DFT results

BiGeTe3 [R-3] by QSGW with the vertex -> Eg (QSGW with vertex corrections) 0.96 eV, minimum direct band gap from QSGW with vertex corrections 0.96 eV